Calculated properties

Ba$_{2}$FeSbO$_{6}$ (space group Cmmm) / r2SCAN+U / maximum on-site magnetic moment: 3.92 μ_B / μ_0M_s: 0.00 T / lowest energy among non-FM spin configurations, referenced to FM: -172 meV per magnetic atom